compound & symmetry & theory & remark & elastic constant (C11) [GPa] & elastic constant (C12) [GPa] & elastic constant (C13) [GPa] & elastic constant (C22) [GPa] & elastic constant (C23) [GPa] & elastic constant (C33) [GPa] \\
\hline
TiHf₃N₂ & Amm2, No. 38 & r2SCAN & elastically unstable & 414 & 111 & 104 & 392 & 112 & 367 \\